compound & space group & system & functional & remark & result \\
\hline
a-Si₂N₂O & - & reaction Si-N + H2 → Si-H + H-N of one molecule with one Si-N bond, at one 1.73 Å bond picked as typical, with the attacked Si bonded to 1 O and 3 N, and the leaving N to 3 Si at angles of 86° and 119° to the bond, in the product & r²SCAN+rVV10 & a learned potential made the glass; the attacked bond doesn't fully break & r(Si_attacked–N_leaving) 2.01 Å; separation between the Si under attack and the incoming molecule's attacking H 1.44 Å; distance of the transferred hydrogen from the incoming molecule's attacking hydrogen 2.49 Å; leaving N–transferred H separation 1.03 Å \\
wurtzite Zn0.67Mg0.33O with Zr on 2.08% of the cation sites and compensating vacancies on 2.08% of the cation sites & - & stress-free, one quasi-random Zn30Mg16ZrO48 cell & PBEsol & the same calculation in r2SCAN+rVV10 missed its lab check & optical dielectric constant normal to the c-axis 4.06; ε∞ (E ∥ c) 4.17 \\
transition state of the gas-phase oxidative addition Rh(acac) + H2 → RhH2(acac) & - & triplet path, step 2 of 2; acac: acetylacetonate & ωB97X-D3(BJ) & - & breaking H–H bond length 1.86 Å; breaking H–H bond order from Mayer analysis 0.07; internuclear distance R(Rh–H) for the shorter bond formed on going from reactants to products 1.54 Å; Mayer bond order of the shorter Rh-H bond formed in the reaction 0.95; Rh–H bond length (longer bond formed by the reaction) 1.57 Å; Mayer bond order (MBO) of the longer Rh–H bond made in the reaction 0.94 \\
α-Al₂O₃ & R3̄c, #167 & Cᵢ, μ_tot(q = +1) = 1 μB, μ_tot(q = 0) = 0 μB, q = 0 in a metastable atomic configuration & HISS & one charge is never the lowest (negative U); this method missed its lab check & (+1/0) donor level above the valence band 4.95 eV; (+1/0) donor level below the conduction band 4.49 eV \\
a-InGaZnO₄ (cooling rate 3 K/ps) & - & O atom (bonded to 2 In, 1 Ga and 1 Zn; to 1 In, 1 Ga and 1 Zn without the defect; 3.10 Å from the defect) at an O vacancy (charge 0; the missing O was bonded to 1 In, 1 Ga and 2 Zn; nearest metals Zn at 1.7 Å, Ga at 1.8 Å, Zn at 2.3 Å, In at 2.4 Å and Zn at 2.9 Å) & HSE06 on r²SCAN geometries & such values missed their lab check; a learned potential made the glass; the sign means little, as η is near 1 & nuclear quadrupole coupling constant C_Q of ¹⁷O 3.13 MHz \\
aqueous cleavage of the Si-N bond of Si(NH2)2F-NHSiH3 (a cluster model of silicon nitride) by NH2OH (by its O) & - & extra explicit waters: 3, etchant: 1 M, mechanism: associative & ωB97M-V/SMD//B3LYP-D4 & this method missed its lab check & electronic energy of the entrance-channel complex relative to the separated-reactant asymptote -39.2 kJ mol⁻¹; electronic energy of the first saddle point (Si–O bond formation) measured from the separated reactants -22.3 kJ mol⁻¹; ΔE_el (separated reactants → INT1 adduct) -42.5 kJ mol⁻¹; relative electronic energy of TS2 (H transfer, separated reactants as zero) -30.9 kJ mol⁻¹; E_elec rel. to isolated reactants (2nd intermediate, adduct) -38.5 kJ mol⁻¹; TS3 electronic energy (H transfer, vs. free reactants) -36.4 kJ mol⁻¹ \\
the gas-phase reaction Ti(NHEt)(NMe2)3 → TiH(NMe2)3 + HN=CHMe & - & - & r²SCAN-D4//PBE0-D3(BJ) & not checked against measurements; the saddle lies below the separated products & one-step enthalpic barrier at 298 K 179.0 kJ mol⁻¹ \\
gaseous SnClI2⁻ & - & singlet, anion of: chlorodiiodotin & ωB97X-D3(BJ) & - & interatomic distance d(Sn-Cl) 2.443 Å; tin–iodine distance (centre to ligand) 2.788 Å; minimum Cl-Sn-I angle 96 °; largest Cl–Sn–I bond angle 97 °; I–Sn–I interatomic angle 97 ° \\
adsorbate-free Rh(111) & - & N atom (bonded to H, C and N, and to Rh of the surface) of intact adsorbed benzotriazole, adsorbate coverage of 1.01 per nm² & PBEsol ΔSCF on r²SCAN+rVV10 geometries & not checked against measurements & core-level N 1s binding-energy shift (relative to N bonded to H, C and N in gaseous benzotriazole, after adding the adsorbate-free surface's work function) -1.31 eV \\
freestanding anatase (I41/amd) TiO₂ (112) slab with 6 cation layers & - & 1 O replaced by 2 Cl apiece on each surface per 29 Å² cell & r²SCAN+rVV10 & not checked against measurements & effective coordination number in cation layer 1 from the surface, averaged over both faces 4.9; effective coordination number in cation layer 2 from the surface, averaged over both faces 5.9; effective coordination number in cation layer 3 from the surface, averaged over both faces 5.9 \\
isolated Mo adatom on Cu(100) & - & no reaction with the surface & PBEsol & the same calculation in r2SCAN+rVV10 missed its lab check & single-atom adsorption strength relative to the gas-phase atom (higher = more strongly bound) 3.16 eV \\
reaction Ir(EtCp)(chd)* + O* → Ir(EtCp)* + cyclo[CH(O)CHCH2CH2CHCH]* on Ir(111) & - & chd: 1,3-cyclohexadiene & harmonic transition-state theory on optB88-vdW//rev-vdW-DF2 & the same calculation in rev-vdW-DF2 missed its lab check on barriers; the path may rise further; only an estimate, as no saddle converged & base-10 logarithm of the per-site forward rate constant in s⁻¹ at 200 °C and unit coverages 1.3; base-10 logarithm of the per-site forward rate constant in s⁻¹ at 300 °C and unit coverages 3.5; base-10 logarithm of the per-site forward rate constant in s⁻¹ at 400 °C and unit coverages 5.0; log10 of the reverse rate coefficient in s⁻¹ per surface site at 300 °C, for unit coverages of the reacting species -17.3 \\
amorphous In₂O₃ & - & O atom (neighbours In at 2.10 Å (which has 5 O), In at 2.25 Å (6 O), In at 2.25 Å (6 O), In at 2.30 Å (6 O)), sample 1, generated by quenching, no defect introduced & r²SCAN ΔSCF & not checked against measurements; a learned potential made the glass & E_B(O 1s) − ⟨E_B(O 1s, defect-free film)⟩ -0.01 eV \\
isolated Cu⁰–Hf⁰ atom pair & - & zero of energy at infinitely separated atoms, lowest electronic state obtained & scalar-relativistic LDA & not checked against measurements & interatomic potential energy U(r) at r = 0.8 Å 399.7 eV; interatomic potential energy U(r) at r = 0.9 Å 232.5 eV \\
hydroxylated monoclinic HfO2(001), with 7.6 bridging OH per nm² & - & reaction O-H* + (O)2HfCl2* → (O)3HfCl* + HCl (later ligand exchange; following O-H* + HfCl4 → O-HfCl3* + HCl and then O-H* + O-HfCl3* → (O)2HfCl2* + HCl; the grafted Hf is bonded to three O of the surface; one surface proton has also moved), 1.06 nm² cell & RPBE//r²SCAN+rVV10 & not checked against measurements; may be largely strain & reaction energy including product desorption 0.76 eV; energy change of reaction up to the adsorbed products 0.73 eV; ΔE_des of the gaseous product 0.03 eV \\
triply Ge-backbonded Ge dangling-bond defect with additional Cl close to where Al₂O₃ meets the (001) face of germanium & - & in the germanium layer, 0.5 Å away from interface 2 with Al₂O₃, bottom (001) face & r2SCAN & one site in one model; shallow levels aren't counted; a lower structure may be missing & most stable charge state over the full Ge bandgap 0.00 e \\
isolated slab with 6 metal-atom layers built from bulk ferroelectric Pca21 ZrO₂ in the (100) orientation & - & polarization along c, HF adsorbed on both sides, 2 per side per 26 Å² surface cell & one-shot HSE06 on r²SCAN+rVV10 orbitals and geometries & not checked against measurements; sensitive to the arrangement of H; the k-mesh can miss a band edge & two-surface average ionization energy (IE) 8.47 eV; mean electron affinity of the two faces 2.77 eV; calculated energy band gap (counting any surface states) 5.70 eV \\
HF₂⁻ attack on the germanium model cluster Ge(GeH₃)₂F-H in water with cleavage of the Ge–H bond & - & extra explicit waters: 3, etchant: 1 M, mechanism: associative & r²SCAN-D4/SMD//B3LYP-D4 & this method missed its lab check; ωB97M-V's barriers for Ge and SiGe are far above those from measured etch rates & overall free-energy barrier ΔG‡ (25 °C, largest climb from the reactants or any earlier minimum) 100.1 kJ mol⁻¹; base-10 logarithm of the per-bond Eyring rate in s⁻¹ at 25 °C and an etchant concentration of 1 mol L⁻¹ -4.7 \\
GaAs (F-43m) with Ge on 1.56% of the As sites (3.4×10²⁰ cm⁻³) & - & periodic array of neutral dopants, at the undoped r2SCAN lattice, no spin-orbit coupling & TASK on r²SCAN geometries & not checked against measurements & Fermi level depth below the valence band maximum (undoped host, rigid-band approximation, same hole concentration) 0.151 eV; rigid-band density of states at the Fermi level of the undoped host at the same hole concentration 3.5e+21 per eV per cm³ \\
Te-doped monoclinic HfO₂ (P21/c) with 12.5% of cation sites substituted & - & fully relaxed, single Hf₂₈Te₄O₆₄ SQS & LDA & - & mean static k value at fixed strain 21.1; minimum principal static dielectric constant (clamped, constant strain) 18.2; middle eigenvalue of the static dielectric tensor at fixed strain 21.6; maximum principal value of the clamped static dielectric tensor (constant strain) 23.6 \\
amorphous In-Ga-Zn oxide (In:Ga:Zn = 1:1:4) & - & O atom (bonded to 1 In, 1 Ga and 2 Zn at 1.89 to 2.17 Å), defect-free, quenched sample 3 & r2SCAN & such values missed their lab check; a learned potential made the glass & nuclear quadrupole coupling constant C_Q of ¹⁷O -2.87 MHz; η_Q 0.15 \\
silicon-terminated NiSi₂(111) (C1, CaF2 prototype) carrying one chemisorbed or physisorbed H atom per cell & - & cleaved so that the top layer lies 0.78 Å above the next layer, (Ni), surface cell of 151 Å² & r2SCAN & - & mean Si-H bond length at the interface with the substrate, added-atom bonds only 1.49 Å \\
pristine TiN(100) & - & O atom (bonded to H and C, and to Ti of the surface) of intact adsorbed CF3COOH, adsorbate coverage of 0.86 per nm² & PBEsol ΔSCF on r²SCAN+rVV10 geometries & not checked against measurements; at best metastable, as a reacted form is lower & oxygen 1s binding energy plus the work function of the adsorbate-free surface, relative to the 1s binding energy of oxygen bonded to hydrogen and carbon in CF₃COOH vapor -4.80 eV \\
amorphous SiO₂ with 4.1×10¹⁴ OH/cm² & - & reaction O-H* + ZrCp(NMe2)3 → O-Zr(NMe2)3* + CpH (ZrCp(NMe2)3 = (cyclopentadienyl)tris(dimethylamido)zirconium), lateral cell area: 1.45 nm² & ωB97M-V//r²SCAN+rVV10 & r2SCAN+rVV10 missed its lab check on barriers; a lower path may exist; one patch of a glass that a learned potential made; the saddle may be that of another motion; the slab has a lower form & activation barrier from the adsorbed state 1.18 eV; ΔE‡ relative to the separated reactants -0.13 eV \\
antipolar orthorhombic (Pbca) ZrO2 with Y on 12.5% of the cation sites and compensating vacancies on 3.12% of the O sites, with the dopants filling adjacent cation planes in turn, normal to the polar phase's a axis & - & fully relaxed Zr₂₈Y₄O₆₂ supercell & r²SCAN+rVV10 & - & mean Bader net atomic charge on yttrium 2.24 e; mean Bader net atomic charge on zirconium 2.68 e; mean Bader net atomic charge on oxygen -1.36 e \\
a-Ga-Zn-O (cation ratio Ga:Zn = 1:5) & - & O atom (bonded to 1 Ga and 3 Zn; 2.67 Å from the defect) at an O vacancy holding one H (charge +1; as H on metal; the missing O was bonded to 1 Ga and 2 Zn; nearest metals Ga at 1.9 Å, Zn at 2.0 Å, Zn at 2.6 Å, Zn at 2.8 Å and Zn at 2.9 Å) & r2SCAN & such values missed their lab check; a learned potential made the glass; includes a lasting rearrangement of the glass & nuclear quadrupole coupling constant C_Q of ¹⁷O 2.53 MHz; η_Q 0.62 \\
the transition state of the gas-phase protolysis Co(acac)2 + HCl → Co(acac)Cl + Hacac & - & quartet path; Hacac: acetylacetone (enol), acac: acetylacetonate & ωB97X-D3(BJ) & - & imaginary frequency magnitude 268 cm^-1; Hirshfeld group charge Q of the atoms originating from the first reactant 0.04 e; excess of spin-up over spin-down electrons on the first reactant's atoms 2.96 \\
In-doped wurtzite Al₀.₇₅Sc₀.₂₅N with In on 2.08% of cation sites & - & 0 GPa, Al₃₅Sc₁₂InN₄₈ quasirandom supercell, single configuration, one polar domain & r2SCAN & not checked against measurements & piezoelectric tensor component e33 2.09 C/m²; piezoelectric tensor component e31 -0.68 C/m²; piezoelectric tensor component e15 -0.27 C/m²; piezoelectric modulus e31,f of a laterally clamped film -1.71 C/m² \\
intermetallic YPdGa₂ & Cmcm, #63 & r2SCAN-optimized geometry with lattice parameters a < c < b & PBEsol & - & areal ballistic conductance for transport normal to the (111) plane 0.495 ×10¹⁵ S/m² \\
molybdenum silicide MoSi₂ & I4/mmm, #139 & freestanding 1.81-nm-thick (110)-oriented thin film, 8 monolayers, 300 K, transport along [11̄1̄] & RPBE on rescaled r²SCAN geometries & not checked against measurements & Sharvin conductance per width G_Sh/W at a Fermi-level offset of -0.2 eV 5.71 G₀/nm; Sharvin conductance per width G_Sh/W at a Fermi-level offset of -0.1 eV 4.77 G₀/nm; Sharvin conductance per width G_Sh/W at a Fermi-level offset of +0.1 eV 7.12 G₀/nm; Sharvin conductance per width G_Sh/W at a Fermi-level offset of +0.2 eV 6.99 G₀/nm \\
Si₀.₅Ge₀.₅(100)-(2×1), one H per dimer atom, with 4.9 H per nm² then replaced by F & - & reaction H(surface) + 1/2 F2(g) → F(surface) + 1/2 H2(g), lateral cell area of 1.23 nm² & HSE06//r²SCAN+rVV10 & r2SCAN+rVV10 missed its lab check on metals; a rebuilt layer, which a real surface needn't reach; one random arrangement of the alloy & average reaction energy from zero to this coverage -3.54 eV \\
bare Mo(110) substrate & - & ordered monolayer of the phosphonic acid C10H6F17O3P (R-PO(OH)2 → RPO3* + H2, R = 1H,1H,2H,2H-perfluorodecyl), packing density 2.38 molecules/nm², 1 per supercell & BEEF-vdW on rev-vdW-DF2 geometries & not checked against measurements & ΔE_rxn per molecule (vs uncoated surface + gas, negative if favourable) -3.66 eV; bare-substrate work function 4.80 eV \\